Calculated properties

| Formula | Case | Functional | min. d(F–Pd), adsorbate F to surface Pd [Å] |
|---|---|---|---|
| F2 on clean Pd(111) | coverage 0.95 per nm², reacted: split into 2 × F (on Pd), 1 F-F bond opened | rev-vdW-DF2 | 2.24 |